{"compound": "ordered InP₀.₅As₀.₅", "space_group": "P3m1, #156", "method": "r2SCAN meta-GGA", "volume [Å³/atom]": 27.1}
{"compound": "ordered Hg₀.₂Zn₀.₈Se₀.₂Te₀.₈", "space_group": "Cm, #8", "method": "r2SCAN meta-GGA", "remark": "without LO-TO splitting", "highest Γ-point phonon frequency [cm-1]": 205}